formula	symmetry	case	functional	remark	result
ordered In0.8Al0.2Sb	R3m	-	PET-OMAD-S (machine-learned potential)	-	formation energy -0.07 eV/atom
ordered In0.4Al0.6As0.4Sb0.6	R3m	under biaxial strain of -4.5% in the (0001) plane	DFT (PBEsol)	-	lowest Γ-point phonon frequency excluding acoustic modes (imaginary reported as negative) 30.80 1/cm
Zr2GeC	R3m	cell parameters taken from Ti2GeC	DFT (PBEsol)	-	calculated VBM–CBM gap 0.00 eV
AlSiTe3	P-31m	-	r²SCAN+rVV10	without LO-TO splitting	highest Γ-point phonon frequency 508 1/cm
In2Ga3As4Sb	I-4m2	-	DFT (PBEsol)	-	calculated VBM–CBM gap 0.00 eV
La2NiGa	R3m	-	SCAN+rVV10	-	formation energy -0.46 eV/atom
CoMn	Pm-3m	-	MEAM (force field)	without LO-TO splitting	highest Γ-point phonon frequency 227 1/cm
ordered In0.8Ga0.2P0.6Sb0.4	R3m	under biaxial strain of -0.8% in the (11-20) plane	DFT (PBEsol)	-	lowest Γ-point phonon frequency excluding acoustic modes (imaginary reported as negative) 25.87 1/cm